Simulation summary

When SrAu9Sn2 (No. 166) is calculated with DFT (r2SCAN), the product of resistivity and electron mean free path along the least favourable axis is 22.8 ×10⁻¹⁶ Ω m².

When Ca6Ga5 (Immm) is calculated with DFT (r2SCAN), the product of resistivity and electron mean free path along the least favourable axis is 24.1 ×10⁻¹⁶ Ω m².

When Li6CdTl5 (No. 71) is calculated with DFT (r2SCAN), the product of resistivity and electron mean free path along the least favourable axis is 11.3 ×10⁻¹⁶ Ω m².

When NiCu2Zn2 (No. 65) is calculated with DFT (r2SCAN), the product of resistivity and electron mean free path along the least favourable axis is 10.8 ×10⁻¹⁶ Ω m².